First-principles data

clean titanium (0001) surface, ordered monolayer of the carboxylic acid C11H5F17O2 (R-COOH → RCOO* + ½ H2, R = 1H,1H,2H,2H-perfluorodecyl), 1-molecule cell, 2.25 molecules/nm²; rev-vdW-DF2 (remark: not checked against measurements; r2SCAN+rVV10's magnetism here may be an artefact); work function of the bare surface: 4.57 eV